The B(Si)–Au(Si) pair in diamond cubic elemental silicon [Fd-3m] (+1 charge state, S = 1/2, near-C3v symmetry) was studied in PBEsol on HSE06 geometries (remark: sensitive to the k-mesh), where its N↑ − N↓ summed over all Au atoms equals 0.10 electrons, its N↑ − N↓ summed over all B atoms equals 0.20 electrons and its N↑ − N↓ summed over all Si atoms equals 0.70 electrons. Within HSE06, an Au(i) center in monoclinic hafnium dioxide (0 charge state, S = 1/2, symmetry close to C1) (remark: this charge is never the stable one) is found to have a N↑ − N↓ summed over all Au atoms of 0.29 electrons, a N↑ − N↓ summed over all Hf atoms of 0.17 electrons and a N↑ − N↓ summed over all O atoms of 0.54 electrons. Au on Zn's site in wurtzite ZnO [P63mc] (charge 0, spin 1/2, about Cs symmetry) was studied in PBEsol on HSE06 geometries, where its N↑ − N↓ summed over all Au atoms equals 0.34 electrons, its N↑ − N↓ summed over all O atoms equals 0.54 electrons and its N↑ − N↓ summed over all Zn atoms equals 0.13 electrons. Au on Si's site in beta-Si3N4 [P63/m] (charge 0, spin 1/2, about C1 symmetry) was studied in HSE06 (remark: the ground state is unsure), where its N↑ − N↓ summed over all Au atoms equals 0.28 electrons, its N↑ − N↓ summed over all N atoms equals 0.69 electrons and its N↑ − N↓ summed over all Si atoms equals 0.04 electrons.